Simulation summary

[DFT-PBEsol] HfWO5 (space group Pmma), Nb substituting for W, 1 in 4 (remark: doubtful): substitution energy E_sub = -0.5 eV
[r2SCAN+D3(BJ)] monoclinic LaYNb2O8 (space group C2), substitutional molybdenum impurity at the niobium site (site 2 of 2), 1/4 substitution: substitution energy E_sub = 3.3 eV
[DFT-PBEsol] tetragonal FePt2Co (space group P4/mmm), substitutional manganese impurity at the iron site, 1/8 substitution: substitution energy E_sub = -0.1 eV
[vdW-DF] monoclinic HfTi3O8 (space group Cm), substitutional niobium impurity at the titanium site (site 1 of 3), 1/9 substitution (remark: doubtful: it includes the strain energy of another functional's geometry): substitution energy E_sub = 1.4 eV
[vdW-DF] trigonal Li5In4 (space group P-3m1), substitutional lead impurity at the indium site (next to 3 In and 11 Li), 1/16 substitution (remark: doubtful: it includes the strain energy of another functional's geometry): substitution energy E_sub = 0.3 eV
[DFT-PBEsol] cubic NiMg (space group Pm-3m), substitutional silver impurity at the nickel site, 1/16 substitution: substitution energy E_sub = 0.0 eV
[r2SCAN+rVV10] costibite CoSbS (space group Pmn21), substitutional bismuth impurity at the antimony site, 1/8 substitution (remark: doubtful: it includes the strain energy of another functional's geometry): substitution energy E_sub = 0.6 eV
[SevenNet-0 (machine-learned potential)] rock-salt InP (space group Fm-3m), substitutional oxygen impurity at the phosphorus site, 1/16 substitution: substitution energy E_sub = -1.8 eV
[PET-OMat-S+D3(BJ) (machine-learned potential)] In4TeSe2S (space group P3m1), Sb substituting for Se (site 2 of 2), 1 in 8: substitution energy E_sub = 1.7 eV
[DFT (LDA)] GeAsSe, substitutional indium impurity at the germanium site (site 2 of 2) in a sheet, 1/8 substitution (remark: doubtful: it includes the strain energy of another functional's geometry): substitution energy E_sub = 0.6 eV
[rSCAN] orthorhombic HfSnSi2O8 (space group Cmm2), substitutional chlorine impurity at the oxygen site (site 4 of 4), 1/16 substitution (remark: doubtful: it includes the strain energy of another functional's geometry): substitution energy E_sub = 4.5 eV
[DFT-r2SCAN] hexagonal GeSiCSn (space group P63mc), substitutional gallium impurity at the germanium site, 1/8 substitution: substitution energy E_sub = 0.3 eV
[DFT-PBE] TaWMoN3 (space group P3m1), Zr substituting for W, 1 in 4 (remark: doubtful: it includes the strain energy of another functional's geometry): substitution energy E_sub = -3.6 eV
[DFT-PBE] TiN, substitutional carbon impurity at the nitrogen site, 1/16 substitution (remark: doubtful: it includes the strain energy of another functional's geometry): substitution energy E_sub = 1.6 eV
[DFT-PBE] AlN (space group F-43m), C substituting for N, 1 in 27 (remark: doubtful: it includes the strain energy of another functional's geometry): substitution energy E_sub = 4.7 eV
[PET-OMat-S (machine-learned potential)] ferroelectric LiTaO3, substitutional titanium impurity at the tantalum site, 1/8 substitution: substitution energy E_sub = 1.6 eV
[DFT-PBEsol] monoclinic Ga2Al3As3Sb2 (space group Cm), substitutional silicon impurity at the aluminum site (site 2 of 3), 1/9 substitution (remark: doubtful): substitution energy E_sub = 1.5 eV
[DFT-r2SCAN] trigonal GaAlBAs3 (space group P3m1), substitutional silicon impurity at the gallium site, 1/9 substitution: substitution energy E_sub = 1.3 eV
[DFT-PBE] vacancy-ordered double perovskite Cs2SnCl6, substitutional aluminum impurity at the tin site, 1/4 substitution: substitution energy E_sub = -0.2 eV
[DFT (LDA)] pyrite-type SiP2 (space group Pa-3), Sb substituting for Si, 1 in 8: substitution energy E_sub = 1.7 eV
[AM05] MgCuSn (space group F-43m), Cd substituting for Mg, 1 in 8 (remark: doubtful: it includes the strain energy of another functional's geometry): substitution energy E_sub = 0.5 eV
[MACE-MPA-0 (machine-learned potential)] hexagonal NaBaPdH3 (space group P63/mmc), substitutional strontium impurity at the sodium site, 1/6 substitution: substitution energy E_sub = -0.8 eV
[DFT (LDA)] monoclinic K2H4PN (space group Pm), substitutional barium impurity at the potassium site (14-fold site), 1/8 substitution (remark: doubtful: it includes the strain energy of another functional's geometry): substitution energy E_sub = -0.3 eV
[SevenNet-0+D3(BJ) (machine-learned potential)] trigonal In2GaAlP4 (space group P3m1), substitutional tin impurity at the aluminum site, 1/4 substitution: substitution energy E_sub = 0.9 eV